DFT results

a self-standing TiO<sub>2</sub>(001) film of 3 cationic layers derived from the bulk brookite structure (indices based on a 9.2 × 5.4 × 5.1 Å unit cell, bare surfaces) was studied in LDA on r2SCAN+rVV10 geometries (remark: not checked against measurements; these methods wrongly put other TiO2 phases below rutile), where its E<sub>bulk</sub>(parent crystal) − E<sub>bulk</sub>(rutile, P42/mnm) equals -31.7 meV per cation.